Computed values

| compound | symmetry | theory | result |
|---|---|---|---|
| C$_{16}$H$_{10}$Cu$_{3}$N$_{7}$S$_{3}$ | P1 | r2SCAN+rVV10 | conduction-band effective mass 14.00 m₀ |
| CaCdUF8 | I-4m2 | r2SCAN+U | Cd 4d electron count per atom (filled states) 10; cadmium 4d band centre (filled states only, valence band top at zero) -7.54 eV; U 6d electron count per atom (filled states) 1.1; uranium 6d band centre (filled states only, valence band top at zero) -5.46 eV; U 5f electron count per atom (filled states) 2.6; uranium 5f band centre (filled states only, valence band top at zero) -1.01 eV |
| Ca$_{3}$MgO$_{4}$ | Pmmm | DFT-r2SCAN | V/N 13 Å³ per atom |
| TiV3Ru4 | Pmmm | DFT-r2SCAN | titanium 3d density of states at the Fermi energy per eV per titanium atom 0.44; vanadium 3d density of states at the Fermi energy per eV per vanadium atom 1.52; ruthenium 4d density of states at the Fermi energy per eV per ruthenium atom 0.52 |